Calculated properties

hydroxylated monoclinic HfO$_2$ ($\bar{1}$11) facet with 2.3 terminal OH and 2.3 μ-OH groups per nm², Hf atom (bonded to 4 N, and to O of the surface) of intact adsorbed Hf(NEt2)4, areal coverage of 0.57 per square nanometer / r²SCAN ΔSCF on r²SCAN+rVV10 geometries (remark: not checked against measurements; at best metastable, as a reacted form is lower; less sure for a transition metal in a compound) / core-level Hf 4f7/2 binding-energy shift (relative to Hf bonded to 4 N in gaseous Hf(NEt2)4) -0.15 eV / initial-state part of the Hf 4f7/2 shift (relative to Hf bonded to 4 N in gaseous Hf(NEt2)4) 0.67 eV / final-state (screening) part of the Hf 4f7/2 shift (relative to Hf bonded to 4 N in gaseous Hf(NEt2)4) -0.82 eV